We ran PBEsol on Si: silicon with 1 B and 1 C added, in charge state +1, structure 6fab58 and found that its ΔE vs. initial structure is 0.39 eV.